First-principles data

ωB97M-V/C-PCM//B3LYP-D4 run on Si–H bond scission by HF(aq) in the Si(GeH3)(SiH3)(OH)–H cluster model of SiGe, 3 additional explicit water molecules, 1 M etchant, associative mechanism (remark: this method missed its lab check; the change with temperature is unreliable) finished: lg(k/s⁻¹) per bond from Eyring theory at 80 °C and c(etchant) = 1 mol/L = 0.4
PBEsol on r2SCAN+rVV10 geometries run on a shorted capacitor of polar (Pca21) Hf0.5Zr0.5O2 (001) between W(110) electrodes, 8 cation planes thick, ordered alloy, at -1% biaxial strain, bcc W strained to fit the film, abrupt single-domain model, polarization counted from cubic fluorite (remark: the same calculation in r2SCAN+rVV10 missed its lab check; includes any change in the interface's bonding) finished: Φn(P away from electrode) − Φn(P toward electrode) = -0.19 eV
r2SCAN+rVV10 run on wurtzite AlN with 33.3% Sc on the cation sublattice, the Sc atoms occupying only every other basal plane, Al32Sc16N48 supercell, cell shape and volume relaxed to zero stress (remark: this method missed its lab check) finished: high-frequency relative permittivity ε∞ perpendicular to c = 5.04, ε∞ parallel to c = 5.11
r2SCAN+rVV10 run on amorphous Si3N4 with 4.3 NH2 and 4.3 NH per nm², reaction RuCpEt(CO)2 → Ru(C5H5)Et(CO)* + CO (RuCpEt(CO)2 = dicarbonyl(cyclopentadienyl)(ethyl)ruthenium), 1.16 nm² cell (remark: this method missed its lab check on barriers; an approximate top, which may be no true saddle; its edge-sharing tetrahedra may be unusually reactive; one patch of a glass that a learned potential made; the slab has a lower form) finished: Ea from the adsorbed state = 2.22 eV, TS energy relative to separated reactants = 1.41 eV
r2SCAN+rVV10 run on Mo(110) (clean surface), reaction [C6H6N]* + MoOCl4 → Cl* + [C6H6N]MoOCl3* at a full inhibitor layer of aniline (bound by aniline → C6H6N* + ½ H2; 2.6 per nm²), supercell area of 1.54 nm² (remark: not checked against measurements) finished: reaction energy with the products still adsorbed, referenced to the separated reactants = -1.56 eV
transition-state theory with Eckart tunneling on ωB97M-V//ωB97X-D3(BJ) run on oxidative addition step Ir(acac)(CO) (g) + CH3CH2I (g) → Ir(C2H5)(acac)I(CO) (g), acac: acetylacetonate (remark: this method missed its lab check on rates; overstated, as the saddle lies below the reactants; may be far slower at low pressure; backside and radical paths weren't searched) finished: log₁₀ of the second-order rate constant (cm³ molecule⁻¹ s⁻¹) in the infinite-pressure limit at 100 °C = -9.7, log₁₀ of the second-order rate constant (cm³ molecule⁻¹ s⁻¹) in the infinite-pressure limit at 200 °C = -10.4, log₁₀ of the second-order rate constant (cm³ molecule⁻¹ s⁻¹) in the infinite-pressure limit at 300 °C = -11.2, log₁₀ of the second-order rate constant (cm³ molecule⁻¹ s⁻¹) in the infinite-pressure limit at 400 °C = -11.8
ωB97M-V//ωB97X-D3(BJ) run on dissociative electron attachment to gas-phase PN producing P⁻ and N, parent molecule: phosphorus mononitride (remark: not checked against measurements) finished: thermochemical threshold Eth(0 K) = 5.50 eV
one-shot HSE06 on r2SCAN+rVV10 orbitals and geometries run on slab model of the orthorhombic Pca21 HfO2 (001) surface (free-standing, 6 cation layers), [001] polar axis, 1×2 in-plane cell, 1 F⁻ per 52 Å² cell added to the positive side, each paired with one F replacing O on the negative side (remark: not checked against measurements; includes the effect of the field from its faces' net charge; rough, as the bare film leaves this phase) finished: energy change ΔE on adding charges to the faces of the bare film by uptake of HF and loss of H2O (per pair, negative when favoured) = 0.341 eV
HSE06 run on zinc-blende GaAs (F-43m), interstitial As, charge 0, spin 1/2, about Cs symmetry, nucleus: As with 4 Ga at 2.43 to 2.48 Å, 4.63 Å from the atom with the most spin, mean of 2 alike finished: spin density integrated over the atom's Voronoi cell = 0.035 electrons, spin-up minus spin-down s occupation in the atom's PAW sphere = 0.005 electrons, p-orbital spin population in the atom's PAW sphere = 0.017 electrons
B3LYP-D4/C-PCM with 12 explicit outer waters run on [SnCl(OH)(H2O)2] (solvent: water), seesaw-shaped, spin multiplicity 1 finished: average tin–chlorine bond length = 3.035 angstrom, average Sn–O distance to the hydroxo ligands = 2.106 angstrom, Sn–water bond distance (avg.) = 2.425 angstrom, hydrogen-bond number NHB (donor: solute, acceptor: outer waters) = 5, hydrogen-bond number NHB (donor: outer waters, acceptor: solute) = 6
RPBE run on theta-tantalum(III) nitride (remark: not checked against measurements) finished: e-ph coupling constant = 0.0373, a-axis transport EPC constant = 0.0372, λtr along the c axis = 0.0412, ω_log = 17.7 meV
r²SCAN run on a-InGaZnO (In:Ga:Zn = 4:2:3), In atom (bonded to 5 O; 3.86 Å from the defect) at an O vacancy holding two H (charge +2; as one H on metal and a hydroxyl; the missing O was bonded to 3 In; nearest metals In at 2.1 Å, In at 2.5 Å, Zn at 2.8 Å, In at 2.9 Å and Zn at 3.4 Å) (remark: such values missed their lab check, which had only other elements; a learned potential made the glass) finished: ¹¹⁵In NMR quadrupolar coupling parameter C_Q = 164 MHz, ηQ = 0.23
RPBE//PBE0-D3(BJ) run on gas-phase reaction CH3C(CH2)NCH2 → CH2CNCH2 + CH3 (remark: not checked against measurements) finished: heat of reaction, ΔH, at 298 K = 307.3 kJ/mol
HSE06 on r2SCAN geometries run on a-InGaZnO4 model prepared by cooling at 3 K/ps, Zn atom (bonded to 5 O; 3.44 Å from the defect) at interstitial H (charge +1; as a hydroxyl; nearest metals Zn at 2.3 Å, Ga at 2.4 Å, Zn at 2.4 Å, In at 2.6 Å and Zn at 2.7 Å) (remark: such values missed their lab check; a learned potential made the glass) finished: ⁶⁷Zn quadrupole coupling constant (C_Q) = 27.2 MHz
B2GP-PLYP-D3(BJ)//ωB97X-D3(BJ) run on gas-phase SiF2(NH2)⁺ production via e⁻ + SiF2(NH2)2 → SiF2(NH2)⁺ + NH2 + 2e⁻ (remark: not checked against measurements) finished: thermochemical threshold Eth(0 K) = 12.50 eV
binary-encounter-Bethe (BEB) theory on Hartree-Fock orbitals with an ωB97M-V threshold run on gaseous GeH(GeH3), name: (germyl)hydridogermanium (remark: not checked against measurements) finished: electron-impact TICS at 70 eV = 9.18 Å², electron-impact TICS at 100 eV = 8.30 Å², electron-impact TICS at 200 eV = 5.93 Å², electron-impact TICS at 500 eV = 3.21 Å², electron-impact TICS at 1000 eV = 1.88 Å²